{"compound": "Co_Ni substitution at the Σ3 (111)[1-10] STGB in CsCl-type NiAl", "system": "1.76 solute atoms per nm²", "method": "r²SCAN", "remark": "not checked against measurements", "segregation energy at the most favourable site relative to the corresponding bulk NiAl site, negative if bound [eV]": -0.06}